Task: estimate the PBEsol ΔSCF on r2SCAN+rVV10 geometries result for an N atom (in a molecule with no bond to the surface; bonded to 2 C and Sn) of intact adsorbed Sn(NMe2)4 on α-cristobalite SiO2(101) slab with single (Q3) silanols at a coverage of 4.9 nm⁻² (coverage 0.61 per nm²) (remark: not checked against measurements).
Answer: ΔE_B(N 1s) vs. gas-phase Sn[N(CH3)2]4 (N bonded to 2 C and Sn) 0.85 eV